| crystal | symmetry | system | method | remark | result |
|---|---|---|---|---|---|
| BiInSe3 | - | sheet, under -0.8% of biaxial strain in its plane | DFT (PBE) | doubtful | VBM depth below vacuum 6.09 eV |
| orthorhombic C1 Ge1 Si2 | Pmn2₁ | (100)-oriented surface, film thickness 12.4 Å | DFT (PBE) | - | EA 4.73 eV |
| BaSrF4 | R-3m | - | DFT-LDA | - | theoretical band-gap energy 6.15 eV |
| monoclinic Hg1 Mg5 S1 Se3 Te2 | Cm | - | DFT (PBE) | - | directionally averaged hole effective mass (harmonic mean) 0.485 m_0 |
| Fe1 H2 O2 | - | Ga_Fe in a sheet, 1 in every 7 substituted | DFT (PBEsol) | doubtful: two programs disagree under PBEsol | workfunction 1.70 eV |
| MgMnO2 | C2/m | Fe substituting for Mn, 1 in 8 | r2SCAN meta-GGA | - | lattice parameter along the a axis 5.218 Å; lattice parameter b 3.044 Å; length of lattice vector c 5.304 Å; ⟨dNN⟩ (dopant site, 6-fold coordination) 2.181 Å; change in average atomic volume -0.498 % |
| rhombohedral ordered Sn₀.₅Ge₀.₅ | R-3m | (0001)-oriented surface, film thickness: 21.5 Å, termination: H | DFT (PBE) | doubtful: the k-points may have missed a band edge, or a crossing of bands | VBM depth below vacuum 4.65 eV |
| monoclinic ordered Hf₀.₅Zr₀.₅Si | P2₁/m | (010)-oriented surface, film thickness 7.6 Å | DFT (PBE) | - | mean nearest-neighbour (NN) spacing 2.553 Å; z_max − z_min of the slab's atomic positions 5.834 Å; separation of the closest pair of atoms 2.417 Å |
| rhombohedral Mg4 O7 Zn3 | R3m | - | DFT-LDA | doubtful: it includes the strain energy of another functional's geometry | formation enthalpy -2.27 eV per atom |
| tetragonal Br1 Ca1 H1 | P4/nmm | nanosheet, 3 layers thick | DFT (PBE) | - | VBM depth below vacuum 6.88 eV |
| trigonal C1 Cd1 Se1 Zr1 | P3m1 | Ti_Zr, 1 in every 9 substituted | DFT (PBE) | - | lattice parameter along the a axis 4.024 Å; length of lattice vector c 6.596 Å; average distance from the dopant site to its nearest neighbor 1.812 Å; change in average atomic volume -0.806 % |
| D019 NbCo₃ | - | (10-10)-oriented surface, film thickness 9.0 Å | DFT (PBE) | - | mean nearest-neighbour (NN) spacing 2.440 Å; z_max − z_min of the slab's atomic positions 7.215 Å; separation of the closest pair of atoms 2.388 Å |
| Mg₂Y Laves phase | - | (10-10)-oriented surface, film thickness 5.2 Å | PET-MAD-S 1.6 (machine-learned potential) | - | surface energy 0.97 J/m² |
| triclinic C1 N5 Ti6 | P-1 | Cᵢ×, periodic cell with 24 atoms | r2SCAN meta-GGA | - | greatest distance moved by any host atom 0.603 Å |
| cubic Al1 Co1 Nb1 Ta1 | F-43m | - | LAK | - | DOS near EF (about ±0.4 eV) 0.654 states/eV per atom; spin polarization near the Fermi level -24.13 %; largest local spin magnetic moment μ_spin 1.648 μ_B |
| TiTaAl4 | Amm2 | (010) surface, 5.9 Å film | DFT (PBE) | - | mean nearest-neighbour (NN) spacing 2.760 Å; z_max − z_min of the slab's atomic positions 4.140 Å; separation of the closest pair of atoms 2.697 Å |